Calculated properties

Calculations on monoclinic Ge$_4$Mo$_3$N$_9$ (No. 6) with r²SCAN yield a width of the hyperbolic energy window of 0.00 eV, a CIELAB chroma of 2, a lightness index L* of 62, a colour coordinate a* of 1, a CIE 1976 colour parameter b* of -1 and a smallest eigenvalue of the plasma frequency tensor of 0.00 eV.

Calculations on RhTe (R-3m) with r²SCAN yield a width of the hyperbolic energy window of 0.00 eV, a CIELAB chroma of 3, a lightness index L* of 83, a colour coordinate a* of -2, a CIE 1976 colour parameter b* of 3 and a smallest eigenvalue of the plasma frequency tensor of 3.40 eV.

With r2SCAN+rVV10, we obtain for tetragonal Zn$_3$SiAs$_4$ (No. 121) a width of the hyperbolic energy window of 0.00 eV, a CIELAB chroma of 22, a lightness index L* of 52, a colour coordinate a* of 22, a CIE 1976 colour parameter b* of 5 and a smallest eigenvalue of the plasma frequency tensor of 3.84 eV.

With r²SCAN, we obtain for hexagonal Ca$_3$Mg$_2$Hg$_3$ (No. 193) a width of the hyperbolic energy window of 0.00 eV, a CIELAB chroma of 2, a lightness index L* of 86, a colour coordinate a* of -1, a CIE 1976 colour parameter b* of 1 and a smallest eigenvalue of the plasma frequency tensor of 2.88 eV.

With r²SCAN, we obtain for tetragonal Cu$_2$MnGe (No. 139) a width of the hyperbolic energy window of 0.00 eV, a CIELAB chroma of 4, a lightness index L* of 81, a colour coordinate a* of 3, a CIE 1976 colour parameter b* of 3 and a smallest eigenvalue of the plasma frequency tensor of 6.13 eV.

Calculations on monoclinic ScHf$_3$S$_6$ (No. 12) with r2SCAN+rVV10 yield a width of the hyperbolic energy window of 0.18 eV, a CIELAB chroma of 23, a lightness index L* of 47, a colour coordinate a* of 20, a CIE 1976 colour parameter b* of -12 and a smallest eigenvalue of the plasma frequency tensor of 3.37 eV.

With r2SCAN+rVV10, we obtain for tetragonal LuTiN$_2$ (No. 129) a width of the hyperbolic energy window of 0.25 eV, a CIELAB chroma of 8, a lightness index L* of 57, a colour coordinate a* of 8, a CIE 1976 colour parameter b* of 1 and a smallest eigenvalue of the plasma frequency tensor of 1.66 eV.

Calculations on Ag2Al (Cmcm) with r²SCAN yield a width of the hyperbolic energy window of 0.00 eV, a CIELAB chroma of 9, a lightness index L* of 79, a colour coordinate a* of 9, a CIE 1976 colour parameter b* of -2 and a smallest eigenvalue of the plasma frequency tensor of 7.02 eV.

With r²SCAN, we obtain for hexagonal CsAu$_4$ (No. 187) a width of the hyperbolic energy window of 1.35 eV, a CIELAB chroma of 4, a lightness index L* of 75, a colour coordinate a* of 3, a CIE 1976 colour parameter b* of 2 and a smallest eigenvalue of the plasma frequency tensor of 1.62 eV.

With r²SCAN, we obtain for hexagonal MgTi$_2$WN$_4$ (No. 194) a width of the hyperbolic energy window of 0.00 eV, a CIELAB chroma of 9, a lightness index L* of 58, a colour coordinate a* of 9, a CIE 1976 colour parameter b* of 1 and a smallest eigenvalue of the plasma frequency tensor of 0.80 eV.

With r²SCAN, we obtain for ZnSc6S4 (Cmcm) a width of the hyperbolic energy window of 0.00 eV, a CIELAB chroma of 14, a lightness index L* of 75, a colour coordinate a* of 6, a CIE 1976 colour parameter b* of 13 and a smallest eigenvalue of the plasma frequency tensor of 2.19 eV.

With r²SCAN, we obtain for tetragonal FeCoBe$_2$ (No. 139) a width of the hyperbolic energy window of 0.00 eV, a CIELAB chroma of 4, a lightness index L* of 80, a colour coordinate a* of 1, a CIE 1976 colour parameter b* of 3 and a smallest eigenvalue of the plasma frequency tensor of 3.76 eV.

With r²SCAN, we obtain for cubic Mg$_2$ZrIr (No. 225) a width of the hyperbolic energy window of 0.00 eV, a CIELAB chroma of 27, a lightness index L* of 86, a colour coordinate a* of -1, a CIE 1976 colour parameter b* of 27 and a smallest eigenvalue of the plasma frequency tensor of 4.42 eV.

With r²SCAN, we obtain for trigonal Hf$_3$C$_2$N (No. 164) a width of the hyperbolic energy window of 0.00 eV, a CIELAB chroma of 5, a lightness index L* of 57, a colour coordinate a* of 5, a CIE 1976 colour parameter b* of -2 and a smallest eigenvalue of the plasma frequency tensor of 4.25 eV.

With r²SCAN, we obtain for CaMg6Zn3 (P63mc) a width of the hyperbolic energy window of 0.00 eV, a CIELAB chroma of 0.0, a lightness index L* of 92, a colour coordinate a* of 0.00, a CIE 1976 colour parameter b* of 0.0 and a smallest eigenvalue of the plasma frequency tensor of 4.10 eV.

With r²SCAN, we obtain for orthorhombic LiAl$_5$ (No. 63) a width of the hyperbolic energy window of 0.00 eV, a CIELAB chroma of 1, a lightness index L* of 95, a colour coordinate a* of -1, a CIE 1976 colour parameter b* of -1 and a smallest eigenvalue of the plasma frequency tensor of 7.11 eV.

With r²SCAN, we obtain for trigonal Co$_2$Ga$_3$ (No. 164) a width of the hyperbolic energy window of 0.00 eV, a CIELAB chroma of 2, a lightness index L* of 68, a colour coordinate a* of 2, a CIE 1976 colour parameter b* of 0.0 and a smallest eigenvalue of the plasma frequency tensor of 4.12 eV.

Calculations on rhombohedral LaScTe$_2$ (No. 166) with r²SCAN yield a width of the hyperbolic energy window of 0.00 eV, a CIELAB chroma of 22, a lightness index L* of 46, a colour coordinate a* of 20, a CIE 1976 colour parameter b* of -8 and a smallest eigenvalue of the plasma frequency tensor of 4.36 eV.

Calculations on triclinic TaS$_3$ (No. 2) with r²SCAN yield a width of the hyperbolic energy window of 0.00 eV, a CIELAB chroma of 2, a lightness index L* of 64, a colour coordinate a* of -1, a CIE 1976 colour parameter b* of -1 and a solar absorptance α$_s$ (flat surface) of 69 %.

Calculations on orthorhombic VRu$_2$Rh$_8$Ir (No. 25) with r²SCAN yield a width of the hyperbolic energy window of 0.00 eV, a CIELAB chroma of 1, a lightness index L* of 88, a colour coordinate a* of 1, a CIE 1976 colour parameter b* of 1 and a smallest eigenvalue of the plasma frequency tensor of 3.51 eV.

With r²SCAN, we obtain for orthorhombic LiIn$_2$ (No. 71) a width of the hyperbolic energy window of 0.00 eV, a CIELAB chroma of 5, a lightness index L* of 86, a colour coordinate a* of -1, a CIE 1976 colour parameter b* of -5 and a smallest eigenvalue of the plasma frequency tensor of 3.43 eV.

Calculations on tetragonal Pd$_4$Cu$_2$S (No. 123) with r²SCAN yield a width of the hyperbolic energy window of 0.00 eV, a CIELAB chroma of 6, a lightness index L* of 82, a colour coordinate a* of 2, a CIE 1976 colour parameter b* of 5 and a smallest eigenvalue of the plasma frequency tensor of 3.58 eV.

Calculations on cubic Cu$_4$Zn$_3$Sn (No. 229) with r²SCAN yield a width of the hyperbolic energy window of 0.00 eV, a CIELAB chroma of 4, a lightness index L* of 88, a colour coordinate a* of -2, a CIE 1976 colour parameter b* of 3 and a smallest eigenvalue of the plasma frequency tensor of 7.86 eV.

With r²SCAN, we obtain for rhombohedral Sr$_7$LaTa$_6$V$_2$O$_{24}$ (No. 146) a width of the hyperbolic energy window of 0.32 eV, a CIELAB chroma of 33, a lightness index L* of 40, a colour coordinate a* of 23, a CIE 1976 colour parameter b* of 24 and a smallest eigenvalue of the plasma frequency tensor of 0.65 eV.

Calculations on orthorhombic Na$_5$Sb (No. 59) with r²SCAN yield a width of the hyperbolic energy window of 0.00 eV, a CIELAB chroma of 3, a lightness index L* of 68, a colour coordinate a* of 0.00, a CIE 1976 colour parameter b* of 3 and a smallest eigenvalue of the plasma frequency tensor of 1.16 eV.

Calculations on cubic RhCuAl$_2$ (No. 225) with r²SCAN yield a width of the hyperbolic energy window of 0.00 eV, a CIELAB chroma of 28, a lightness index L* of 62, a colour coordinate a* of 26, a CIE 1976 colour parameter b* of -11 and a smallest eigenvalue of the plasma frequency tensor of 7.46 eV.

With r2SCAN+rVV10, we obtain for hexagonal Tl$_3$TaS$_2$ (No. 187) a width of the hyperbolic energy window of 0.00 eV, a CIELAB chroma of 17, a lightness index L* of 82, a colour coordinate a* of -2, a CIE 1976 colour parameter b* of 17 and a smallest eigenvalue of the plasma frequency tensor of 2.99 eV.

Calculations on Mg2Cu3Zn (P63/mmc) with r²SCAN yield a width of the hyperbolic energy window of 0.00 eV, a CIELAB chroma of 6, a lightness index L* of 89, a colour coordinate a* of 0.00, a CIE 1976 colour parameter b* of 6 and a smallest eigenvalue of the plasma frequency tensor of 4.68 eV.

With r²SCAN, we obtain for orthorhombic Y$_9$Sn$_4$Se$_{10}$ (No. 65) a width of the hyperbolic energy window of 0.73 eV, a CIELAB chroma of 1, a lightness index L* of 57, a colour coordinate a* of 1, a CIE 1976 colour parameter b* of 1 and a smallest eigenvalue of the plasma frequency tensor of 0.53 eV.

With r²SCAN, we obtain for Ni3ZnN (Pm-3m) a width of the hyperbolic energy window of 0.00 eV, a CIELAB chroma of 11, a lightness index L* of 68, a colour coordinate a* of 6, a CIE 1976 colour parameter b* of 9 and a smallest eigenvalue of the plasma frequency tensor of 3.73 eV.

Calculations on tetragonal ScGa$_2$Al (No. 123) with r²SCAN yield a width of the hyperbolic energy window of 0.00 eV, a CIELAB chroma of 4, a lightness index L* of 86, a colour coordinate a* of -3, a CIE 1976 colour parameter b* of -1 and a smallest eigenvalue of the plasma frequency tensor of 6.41 eV.

With r²SCAN, we obtain for trigonal TiW$_3$Re$_2$ (No. 164) a width of the hyperbolic energy window of 0.00 eV, a CIELAB chroma of 2, a lightness index L* of 78, a colour coordinate a* of -1, a CIE 1976 colour parameter b* of 2 and a smallest eigenvalue of the plasma frequency tensor of 5.08 eV.